Calculated properties

Calculations on the phosphorus–oxygen complex (P_Si–O_i) in alpha-quartz silica in P3_221 (spin-polarized, total moment 1 μB at charge state 0 and 0 μB at charge state -1, not the lowest-energy structure but a metastable one at charge state 0) with r2SCAN meta-GGA (remark: this method missed its lab check) yield a (0/-) charge transition level above the VBM of 2.13 eV and a (0/-) charge transition level below the CBM of 4.48 eV.
With r²SCAN on r²SCAN+rVV10 geometries, we obtain for a surface Si atom (bonded to Cl and 2 Ge, and to Cl of the adsorbate; 1.1 Å below the adsorbate-free surface's top heavy atom) beside reacted Cl2 (split into 2 × Cl (on Si)) on Cl/Si0.5Ge0.5(100)-(2×1) with two Cl per dimer, one on each atom (adsorbate coverage of 0.82 per nm²) (remark: one random arrangement of the alloy; other products may be lower) an initial-state Bader charge of Si (no core hole) of 1.56 e and a final-state partial charge on Si from Bader analysis, including the charge of the core hole of 0.87 e.
Calculations on interstitial W in organosilicate glass (SiCOH) with a CH3/Si ratio of 2/3 (most stable site in each amorphous cell, cell-averaged) with DD-PBE0 on r²SCAN geometries (remark: not checked against measurements; the glass is a bond-switching model; this method may prefer other sites) yield a (2+/+) charge transition level above the VBM of 3.77 eV and a (+/0) charge transition level above the VBM of 5.37 eV.
With a mean-field microkinetic model on RPBE//rev-vdW-DF2 (worse than guessing on published processes), we obtain for thermal ALD of RhSi on Si-terminated MnP-type RhSi(011) (axes b < a < c) from Rh(acac)(CO)2, then Si2H6 (doses: 10 Pa for 2 s then 100 Pa for 10 s, with 5 s purges, acac: acetylacetonate) (remark: this model missed its lab check; growth from the precursor alone may be false; the precursor already loosens a ligand as it lands; the model has no sink for the precursor's carbon, so any that stays limits growth; saturation is unsure, as dense layers rebuild the surface; self-limited growth, with solid SiO2 favoured) a net Si gain per ALD cycle at a substrate temperature of 400 °C of 4.1 atoms/nm².
With HSE06 hybrid DFT, we obtain for the magnesium–manganese complex (Mg_Ga–Mn_Ga) in wurtzite gallium nitride (charge 0, spin 3/2, about Cs symmetry, nucleus: Ga with 4 N at 1.94 to 1.95 Å, 3.22 Å from the atom with the most spin, mean of 2 alike) (remark: the isotropic part lacks core polarization) a principal value of A(⁶⁹Ga) closest to zero of 16.7 MHz, a middle principal value of A(⁶⁹Ga) by magnitude of 17.9 MHz and a gallium-69 hyperfine parameter along the principal axis of strongest coupling of 22.1 MHz.
With HSE06 on r²SCAN geometries, we obtain for a Ga atom (bonded to 4 O; 2.80 Å from the defect) at interstitial H (charge +1; as a hydroxyl; nearest metals Ga at 2.4 Å, Ga at 2.6 Å, Ga at 2.8 Å, In at 3.1 Å and Zn at 3.1 Å) in In-Ga-Zn oxide (amorphous, 2:1:1 metal atomic ratio) (remark: such values missed their lab check; a learned potential made the glass) a C_Q(⁷¹Ga) of 21.4 MHz.
With transition-state theory on rev-vdW-DF2//r²SCAN+rVV10, we obtain for the reaction N-H* + N-Ta(NMe2)4* → (N)2Ta(NMe2)3* + HNMe2 (later ligand exchange; following N-H* + Ta(NMe2)5 → N-Ta(NMe2)4* + HNMe2; the grafted Ta is bonded to one NH of the surface) on β-Si3N4(0001) with 6.0 NH2 and 6.0 NH per nm² (1.50 nm² cell) (remark: r2SCAN+rVV10 missed its lab check on barriers; may be largely strain) a log₁₀[k(100 °C)/s⁻¹] for the barrier-crossing step of -4.8, a log₁₀[k(200 °C)/s⁻¹] for the barrier-crossing step of -1.1, a log₁₀[k(300 °C)/s⁻¹] for the barrier-crossing step of 1.4 and a log₁₀[k(400 °C)/s⁻¹] for the barrier-crossing step of 3.1.
Calculations on an O atom (bonded to 1 Ga and 2 Zn; 3.42 Å from the defect) at an O vacancy with one H 3.9 Å away (charge -1; as H on metal; the missing O was bonded to 3 Ga; the metals nearest to the vacant site are Ga at 1.3 Å, Ga at 1.5 Å, Zn at 1.8 Å, Zn at 3.2 Å and Zn at 3.3 Å) in amorphous Ga-Zn-O with Ga:Zn = 1:1 with r2SCAN meta-GGA (remark: such values missed their lab check; a learned potential made the glass; metals trap two of the electrons) yield an electric quadrupole coupling constant C_Q of the O-17 nucleus of 3.83 MHz and a quadrupole asymmetry parameter η of 0.51.
Calculations on thermal ALD of Ni on Ni(111) from Ni[CH3C(NCH3)2]2, then O3 (doses: 10 Pa for 2 s then 100 Pa for 10 s, with 5 s purges, Me-amd: N,N'-dimethylacetamidinate) with a mean-field microkinetic model on optB88-vdW//rev-vdW-DF2 (worse than guessing on published processes) (remark: this model missed its lab check; the growth of metal is probably false, as such processes give oxides; the model has no sink for the precursor's carbon, so any that stays limits growth; saturation is unsure, as dense layers rebuild the surface; no growth of Ni, with solid NiO favoured; that may be false, as this functional puts deposition too far uphill) yield a net Ni gain per ALD cycle at a substrate temperature of 100 °C of 0.00 atoms/nm².
Calculations on a surface C atom (bonded to H and 3 Si; level with the adsorbate-free surface's top heavy atom) beside reacted HCl (split into Cl (on Si) and H (on C)) on bare 4H-SiC(11-20) (adsorbate coverage of 0.93 per nm²) with HSE06 ΔSCF on r²SCAN+rVV10 geometries (remark: other products may be lower) yield a BE(C 1s) relative to E_vac of the surface prior to adsorption (single-line experimental calibration) of 288.90 eV and a ΔEB(C 1s) relative to the substrate line of 1.00 eV.
Calculations on intact adsorbed TiF4 on hydroxylated monoclinic HfO2 (-111) facet with 2.3 terminal OH and 2.3 μ-OH groups per nm² (adsorbate coverage of 0.76 per nm²) with r²SCAN on r²SCAN+rVV10 geometries yield an adsorption-induced vacuum level shift ΔE_vac (relative to the surface without adsorbate) of 0.36 eV.
With r²SCAN+rVV10 on rev-vdW-DF2 geometries, we obtain for an ordered monolayer of the carboxylic acid C11H5F17O2 (R-COOH → RCOO* + H*, R = 1H,1H,2H,2H-perfluorodecyl, H* on a surface anion) on bare α-Al2O3(1-102) (2.05 molecules per nm², 1 per cell) (remark: this kind of calculation missed its lab check; such changes were mostly too negative) a WF shift vs. uncoated substrate (flat-band vacuum-level step) of -1.09 eV.
Calculations on Ga at the Σ5 (001) twist grain boundary in fcc Cu (one segregated atom for every 0.64 nm² of boundary) with r2SCAN meta-GGA (remark: this method missed its lab check) yield an E_seg at the most favorable segregation site, relative to a substitutional site in bulk Cu (negative if bound) of -0.13 eV.
With r²SCAN on r²SCAN+rVV10 geometries, we obtain for a free-standing (101) film of 6 cation layers cut from tetragonal (P42/nmc) HfO2 (indexed on a 3.6 × 3.6 × 5.2 Å cell, with 2 H2O taken up on each face, doped with 1 Ti for Hf per 45 Å² cell, dopants in the outermost cation layer at the face with the lower vacuum level before doping) (remark: not checked against measurements; includes the doped film's leaving its phase; sensitive to the arrangement of H) a change with doping in E_vac(high) − E_vac(low), with high and low denoting the faces as ranked before doping of 1.66 eV.
Calculations on a lone Sn adatom at a square-microfaceted A step on Ag(111) with transition-state theory on PBEsol with r²SCAN+rVV10's prefactor (remark: the same calculation in r2SCAN+rVV10 missed its lab check on barriers) yield an edge-diffusion jump rate per path along the base of the step at 25 °C of 6.1e+06 s⁻¹, an edge-diffusion jump rate per path along the base of the step at 100 °C of 7.9e+07 s⁻¹, an edge-diffusion jump rate per path along the base of the step at 250 °C of 1.5e+09 s⁻¹ and an edge-diffusion jump rate per path along the base of the step at 400 °C of 7.5e+09 s⁻¹.
Calculations on the gas-phase dissociative ionization e⁻ + As(NEt2)2(OH) → As(NEt2)(OH)⁺ + NEt2 + 2 e⁻ with PBE0-D3(BJ)//ωB97X-D3(BJ) (remark: not checked against measurements) yield an Eth (thermochemical, 0 K) of 8.49 eV.
Calculations on an N vacancy near the interface of SiO2 on Si3N4 (model 2) (within a-Si3N4, 4.9 Å beyond interface 2, first shell of 3 Si) with HISS (remark: one site in one model; the same calculation in HSE06 missed its lab check) yield a thermodynamic charge-state transition energy (+1/-1) measured from the valence band top of amorphous Si3N4 of 2.89 eV.
Calculations on the zinc–zinc complex (Zn_Al–Zn_Al) in wurtzite aluminum nitride (charge 0, spin 1, about Cs symmetry, nucleus: Al with 4 N at 1.87 to 1.90 Å, 4.38 Å from the atom with the most spin, mean of 2 alike) with PBEsol on HSE06 geometries (remark: not a gapped ground state in this method; sensitive to the k-mesh) yield a ²⁷Al nuclear quadrupole coupling constant (NQCC) of 4.08 MHz and a Voronoi atomic spin population ρ of 0.001 electrons.
Calculations on the etch step (*Ge)(*GeH)2GeF + HF(g) → (*GeH)2GeF2 + *GeH (HF breaking the Ge-Ge back bond) on Ge(110), with one H on each top Ge atom (1.36 nm² cell) with r²SCAN+rVV10 yield a change in zero-point energy from the adsorbed reactant to the transition state of -0.08 eV, a zero-point energy difference, transition state minus isolated reactants of -0.01 eV, a zero-point energy term in the adsorption energy of the pre-reaction complex of 0.07 eV and a change in zero-point energy from the separated reactants to the product of 0.00 eV.
With r²SCAN+rVV10//rev-vdW-DF2, we obtain for the reaction 1/2 [RhCl(CO)2]2(g) + HCHO(g) → Rh(s) + 3 CO(g) + 1/2 H2(g) + HCl(g) (remark: this method missed its lab check, putting depositions too far uphill) a reaction free energy at 200 °C with each gas at 1 bar of 0.04 eV and a reaction free energy at 300 °C with each gas at 1 bar of -0.36 eV.
With PBE0-D3(BJ)//ωB97X-D3(BJ), we obtain for the gas-phase dissociation ZrCl3(hfac) → ZrCl2(hfac) + Cl (hfac: hexafluoroacetylacetonato) (remark: not checked against measurements) a bond dissociation energy at 0 K of 3.55 eV.
With HSE06 on r²SCAN geometries, we obtain for an O atom (bonded to 2 In and 1 Ga; to 3 In and 1 Ga without the defect; 3.96 Å from the defect) at an O vacancy holding one H (charge -1; as H on metal; the missing O was bonded to 3 In and 1 Ga; nearest metals Ga at 1.8 Å, In at 2.2 Å, In at 2.4 Å, In at 2.7 Å and Ga at 2.8 Å) in amorphous In-Ga-O with In:Ga = 1:2 (remark: such values missed their lab check; a learned potential made the glass; metals trap two of the electrons, and in HSE06 such forms are almost never as stable as charge +1; includes a lasting rearrangement of the glass) an electric quadrupole coupling constant C_Q of the O-17 nucleus of 5.74 MHz.
Calculations on subsurface oxygen occupying an interstitial position in Ru(10-11) (least tightly bound of 7 adsorbed O per cell (10.6 per nm²), incorporated at its most favorable site 2.15 to 4.3 Å into the slab, with the others kept on the surface) with rev-vdW-DF2 yield a max. host atom displacement (combined effect of all O in the cell) of 0.57 Å and a substrate deformation energy per supercell caused by all its O atoms of 2.97 eV.
Calculations on a Zn atom (bonded to 2 O at 1.91 to 1.93 Å and 1 N at 1.92 Å; bonded to the added N; 1.0 Å into the amorphous InGaZnO4 from the interface) at an O vacancy with 2 N in place of 2 O beside it (charge 0; 2.6 Å into the amorphous InGaZnO4 from the interface) in a stack of amorphous SiO2 on amorphous InGaZnO4 (model 2) with PBEsol ΔSCF on HSE06 geometries (remark: atoms' shifts narrowly missed their lab check; one small model of the interface; includes a wider rearrangement of the stack; atoms move off their sites) yield a ΔEB(Zn 2p) relative to the same atom in the defect-free system of -0.33 eV, an initial-state part of the defect-induced Zn 2p BE shift (same atom, with vs. without the defect) of -0.06 eV and a final-state contribution to the Zn 2p core-level shift relative to the same atom without the defect of -0.27 eV.
With B3LYP-D4/C-PCM with no outer waters, we obtain for aqueous [Ce(C2H6O2)(H2O)6]³⁺ (distorted square antiprismatic, doublet, ligand bound by 2 alcohol OH, protonated at coordinated alcohol O ×2; ligand, in any protonation state: ethylene glycol) a highest harmonic vibrational frequency of 3837 cm-1.
Calculations on the tellurium–vacancy complex (Te_As–V_Ga) in CuAu-type GaInAs2 (atomically ordered alloy, global-minimum geometry for each charge state q) with r2SCAN meta-GGA (remark: not checked against measurements) yield a relaxation volume ΔV_rel of the -2 charge state, Fermi energy at the valence band edge of -3.8 Å^3, a relaxation volume for q = -2, EF at the CBM of -34.6 Å^3, a gradient of formation energy against tensile biaxial strain, (001) plane, charge -2, p-type limit (EF at VBM) of 55 meV/%, a minimum strain derivative of the defect formation energy over orientations, uniaxial tension along [100] of the tetragonal cell, charge state -2, Fermi level at the VBM of 26 meV/% and an upper limit over orientations of the formation energy vs. tensile strain slope, [100] uniaxial stress in the tetragonal setting, charge -2, Fermi energy at the valence band edge of 28 meV/%.
Calculations on the reactant complex of the gas-phase oxidative addition Ir(C2H4)(acac) + CH3OH → IrH(C2H4)(CH3O)(acac) (singlet; acac: acetylacetonate) with r²SCAN-D4//ωB97X-D3(BJ) (remark: not checked against measurements) yield an enthalpy relative to the separated reactants at 298 K of -124.7 kJ mol⁻¹.
Calculations on Si2H6(ads) → SiH3SiH2(ads) + H(ads) on iPr-amd-precovered (1.3 nm⁻²) Ni/Si-terminated NiSi(111) (1.54 nm² cell, iPr-amd: N,N'-diisopropylacetamidinate) with optB88-vdW//rev-vdW-DF2 (remark: the same calculation in rev-vdW-DF2 missed its lab check on clean surfaces' barriers; an adsorbed state may be short-lived; the layer rearranges into a higher form than its reference, and a lower one may exist; the barrier may be far too high, as the top wasn't joined to the reactant; no saddle, as the path falls straight to the products) yield an energy barrier of the proposed pathway from the adsorbed reactant of 0.49 eV.
Calculations on polar orthorhombic (Pca21) Hf0.5Zr0.5O2 with uncompensated vacancies on 1.56% of the O sites ((001) film at +2% biaxial strain, one quasi-random Hf16Zr16O63 cell, lowest unconstrained path found for polarization reversal in 32 formula units) with r²SCAN+rVV10 (remark: the saddle is unconfirmed) yield a cell volume per cation at the saddle point of 34.78 Å^3 and a computed band-gap energy (at the transition state) of 1.73 eV.
With r2SCAN meta-GGA, we obtain for the tungsten–yttrium complex (W_Hf–Y_Zr) in HZO (HfZrO4) in Pc (polar orthorhombic phase, Hf and Zr in alternate (001) planes, charge +1, atom: W with 7 O at 1.84 to 2.24 Å, part of the defect) a ground-state partial charge on tungsten from Bader analysis of 3.05 e.
Calculations on CH3NHCCH* → CH3NCCH* + H* on θ-CuAl2(101) (Al/Cu-terminated) with optB88-vdW//rev-vdW-DF2 (remark: not checked against measurements) yield a reaction energy for separately adsorbed reactants and products of 0.21 eV.
Calculations on a substitutional molybdenum impurity (Mo_C) in cubic diamond (carbon) (charge state +2, off-center Mo, free-carrier scattering neglected) with r²SCAN + T-matrix and Boltzmann transport (remark: this method missed its lab check on dopants that give free carriers) yield a critical defect concentration for a 10% drop in κL at 300 K of 8.6e+17 per cm³ and a critical defect concentration for a 50% drop in κL at 300 K of 1.2e+19 per cm³.